crystal & symmetry & system & method & remark & E$_{surf}$ [J m⁻²] & measured \\
\hline
(100)-oriented GeSiW surface & Cmmm, No. 65 & 9.2 Å film & DFT (PBEsol) & - & 2.16 & - \\
ZrVSi & P4/nmm & (100) surface, 3.7 Å film & DFT (PBE) & - & 2.40 & - \\
(001)-oriented MoW$_2$ surface & I4/mmm, No. 139 & 4.7 Å film & DFT (r2SCAN) & doubtful: it includes the strain energy of another functional's geometry & 4.54 & - \\
(111)-oriented Ag surface & - & 14.4 Å film & DFT (r2SCAN) & doubtful: it includes the strain energy of another functional's geometry & 0.87 & Ag (Fm-3m): mean surface energy = 1.14 J/m² (crystal-vapour) \\
MgCdF4 & Cmmm & (100) surface, 13.9 Å film & DFT (PBEsol) & - & 0.62 & - \\
(111)-oriented L12 Fe$_3$Pd surface & - & 6.5 Å film & DFT (PBE) & - & 1.83 & - \\
(10-10)-oriented ordered Zr$_{0.5}$Ti$_{0.5}$N surface & R-3m, No. 166 & 3.6 Å film & PET-OMAD-S (machine-learned potential) & - & 2.84 & - \\
Au3Bi & Pmmn & (001) surface, 12.3 Å film & DFT-LDA & doubtful: it includes the strain energy of another functional's geometry & 0.58 & - \\
(010)-oriented TiW$_5$ surface & Cmmm, No. 65 & 13.5 Å film & DFT (PBE) & - & 3.15 & - \\
galena (PbS) & Fm-3m & (110) surface, 10.6 Å film & DFT-LDA & - & 0.64 & - \\
(0001)-oriented β-N$_4$Sn$_3$ surface & P6$_3$/m, No. 176 & 6.9 Å film & PBE+D3 & doubtful: it includes the strain energy of another functional's geometry & 1.66 & - \\
Ta4NbC5 & C2/m & (100) surface, 4.6 Å film & DFT (PBE) & - & 3.51 & - \\